- a-SiO2 with an OH site density of 4.1 sites/nm², reaction O-H* + HfI4 → O-HfI3* + HI at a full inhibitor layer of acetic acid (bound by AcOH + OH* → C2H3O2* + H2O; 3.4 per nm²), less one molecule per cell,, 1.45 nm² cell, gas at 10 Pa: transition-state theory on HSE06-D3(BJ)//r²SCAN+rVV10 (remark: not checked against measurements; one patch of a glass that a learned potential made; the separated products may be too high; the slab has a lower form; with estimated vibrations) log10 k_des (k_des in s⁻¹) for the gaseous product at 250 °C 13.0